According to r2SCAN molecular dynamics, the recoil ejection of RuCl from the surface of initially bare Ru(0001), then modified (added Cl: 7.9 per nm²) (kick along the outward normal to the group fragment of 1 Ru and 1 Cl as a whole with ligands that it shared with its neighbours, which has 9 Ru-Ru, 2 Ru-Cl and 2 Cl-Ru bonds to the surface and whose Ru lies 2.09 Å below the highest atom, 0.76 nm² cell at 0 K, one trajectory after a recoil of 10.08 eV) has a magnetic moment within the fragment of 1 Ru and 1 Cl's atomic spheres (at 129.54 fs) of 3.36 μB, a magnetic moment within the fragment of 1 Ru and 1 Cl's atomic spheres (at 154.46 fs) of 3.25 μB, a magnetic moment within the fragment of 1 Ru and 1 Cl's atomic spheres (at 183.98 fs) of 3.19 μB, a magnetic moment within the fragment of 1 Ru and 1 Cl's atomic spheres (at 218.86 fs) of 3.14 μB and a magnetic moment within the fragment of 1 Ru and 1 Cl's atomic spheres (at 263.52 fs) of 2.95 μB.